First-principles data

V5Al2 (C2/m), (100) slab, 4.6 Å thin film
functional: PET-OMat-S (machine-learned potential)
surface energy: 2.3 J/m2

Y2TeS (P63/mmc), (11-20) surface, 10.0 Å film
functional: vdW-DF2
remark: doubtful: it includes the strain energy of another functional's geometry
surface energy: 0.9 J/m2

Ta2Fe3Ga (P63/mmc), (10-10) surface, 12.5 Å film
functional: r2SCAN+rVV10
remark: doubtful: it includes the strain energy of another functional's geometry
surface energy: 3.3 J/m2

Pt3O4 (Pm-3n), (111) slab, 4.8 Å thin film
functional: DFT (LDA)
remark: doubtful: it includes the strain energy of another functional's geometry
surface energy: 2.0 J/m2

Pt3Sn (P63/mmc), (0001) surface, 9.2 Å film
functional: vdW-DF2
remark: doubtful: it includes the strain energy of another functional's geometry
surface energy: 0.5 J/m2

SnGeSeTe (R3m), (010) surface, 6.3 Å film
functional: PET-MAD-S 1.6 (machine-learned potential)
surface energy: 0.4 J/m2

Sr2Zn3 (Cmce), (110) slab, 5.0 Å thin film
functional: PET-MAD-S 1.6 (machine-learned potential)
surface energy: 0.5 J/m2

Y2ZnAl (P4/mmm), (110) slab, 10.0 Å thin film
functional: SevenNet-l3i5 (machine-learned potential)
surface energy: 0.8 J/m2